DFT-HSE06 gives an atomically thin sheet of ZnSc$_{2}$Se$_{4}$ an ionization energy of 5.75 eV.
DFT-PBE gives a sheet of LiGaSSe (on the lattice of InGaSSe) (remark: doubtful) an ionization energy of 5.81 eV.
DFT-r2SCAN gives an atomically thin sheet of ordered Hf$_{0.75}$Zr$_{0.25}$Se$_{2}$ an ionization energy of 5.93 eV.
DFT-r2SCAN gives an atomically thin sheet of SnSe$_{2}$ an ionization energy of 6.28 eV.
DFT-PBEsol gives an atomically thin sheet of SnPtS$_{2}$Se$_{2}$ (remark: doubtful) an ionization energy of 5.41 eV.
DFT-HSE06 predicts that an atomically thin sheet of ordered As$_{2}$Se$_{1.5}$S$_{1.5}$ (remark: doubtful) has an ionization energy of 6.23 eV.
MS2 predicts that a sheet of ZnH2O2 has an ionization energy of 3.93 eV.
PW91 gives an atomically thin sheet of GeSe (both in-plane lattice constants changed by +0.8%) an ionization energy of 4.69 eV.
DFT-r2SCAN predicts that an atomically thin sheet of MoO$_{2}$ (both in-plane lattice constants changed by +4%) has an ionization energy of 6.62 eV.
DFT-HSE06 gives an atomically thin sheet of Ti$_{2}$MoS$_{4}$Se$_{2}$ (remark: doubtful) an ionization energy of 6.39 eV.
DFT-PBE predicts that an atomically thin sheet of LaOCl has an ionization energy of 7.26 eV.
DFT-PBEsol predicts that an atomically thin sheet of CdI$_{2}$ has an ionization energy of 6.29 eV.
DFT-PBE gives an atomically thin sheet of GeSb$_{2}$Se$_{4}$ (remark: doubtful) an ionization energy of 5.64 eV.
PBE0@PBE predicts that a sheet of Sn2SSe has an ionization energy of 4.73 eV.
DFT-PBEsol gives a sheet of Re2Se3S (-0.75% biaxial strain in its plane) (remark: doubtful) an ionization energy of 5.25 eV.
HSEsol gives an atomically thin sheet of ZrTiSn$_{2}$S$_{8}$ an ionization energy of 7.20 eV.